We ran optB86b-vdW on Ti5Ge3 [P63/mcm, no. 193] and found that its magnetic moment per atom is 0.0 Bohr magnetons per atom.
When Nb5Ge3 [I4/mcm] is calculated with HSE06+D3, the magnetic moment per atom is 0.0 Bohr magnetons per atom.
We ran revTPSS on CsCl-type ScIr and found that its magnetic moment per atom is 0.0 Bohr magnetons per atom.
We ran PBE+U on spinel ZnFe2O4 [Fd-3m] (remark: in its own antiferromagnetic order) and found that its magnetic moment per atom is 0.0 Bohr magnetons per atom.
We ran AM05 on Ni3TeO6 [R3, no. 146] and found that its magnetic moment per atom is 0.2 Bohr magnetons per atom.
We ran rev-vdW-DF2 on CsCeCdSe3 [Cmcm, no. 63] and found that its magnetic moment per atom is 0.2 Bohr magnetons per atom.
We ran revPBE on Rh2Si [Pnma, no. 62] and found that its magnetic moment per atom is 0.0 Bohr magnetons per atom.
We ran r2SCAN+D4 on Eu9MgB20O41S2 [P63/m, no. 176] and found that its magnetic moment per atom is 0.8 Bohr magnetons per atom.